formula  space group  system  method  result
NiAs-type MgTe  P63/mmc  -  r2SCAN  r2SCAN electronic dielectric constant 7.60
BeS4Zn3  I-42m  temperature: 300  Boltzmann equation in r²SCAN  avg. lattice thermal conductivity (LTC) at room temperature with the r2SCAN meta-GGA 19.0 W/(m·K); smallest principal value of the lattice thermal conductivity tensor at room temperature from the Boltzmann transport equation with r²SCAN 18.58 W/(m·K); max/min LTC anisotropy at room temperature (DFT-r2SCAN + BTE) 1.06; mean relative phonon linewidth at room temperature (BTE, r2SCAN) 0.75 %; coherence fraction κC/(κP + κC) at room temperature from r2SCAN BTE calculations 0.55 %
Pd4Si2Sr  P42/mnm  (2 2 1) slab  r2SCAN  surface energy 1.16 J/m^2
O9Os2Sr3  R-3m  -  r²SCAN, from the optical spectrum  free-carrier plasma energy 1.70 eV
NiTaO4  I41md  -  r2SCAN  calculated minimum direct band gap 0.87 eV
Cu2GaTe3  Cc  -  r2SCAN  ρ_calc 6.07 g/cm3; ΔE vs. competing phases -3 meV atom⁻¹; cohesive energy Ec 3.17 eV atom⁻¹; density of states at the Fermi energy 0.41 per eV per atom
AlLa3MgO8Sr  Amm2  -  HSE06  calculated minimum direct band gap 4.34 eV; calculated SOC-corrected band gap 4.19 eV; ρ_calc 6.21 g/cm3; ΔE vs. competing phases 19 meV atom⁻¹
AgCdGaTe3  I-42d  -  DD-r²SCANH with spin-orbit coupling  calculated band gap 1.12 eV